DFT results

We ran RPBE//rev-vdW-DF2 on H₂O₂* → OOH* + H* on Mo(110) already carrying 12.5 × 10¹⁴ CO/cm² (1.12 nm² cell) (remark: the barrier may be far too high, as the path may not begin at the reactant's lowest pose; only an estimate, as no saddle converged; a reactant or product has no intact minimum; the clean surface's value is doubtful) and found that its energy of the transition state less that on the clean surface, both relative to the gas is 1.93 eV. When the gas-phase reaction Mo(N(CH3)2)4 + Si(NH2)4 → Mo(NHSi(NH2)3)(N(CH3)2)3 + HN(CH3)2 (second reactant: a molecular model of an amino group; surface modeled: silicon nitride) is calculated with r2SCAN-D4//ωB97X-D3(BJ) (remark: not checked against measurements; the new group bends back onto the metal, which a surface may not allow; a ground state's spin is unsure), the reaction enthalpy at 298 K is 4.9 kJ/mol.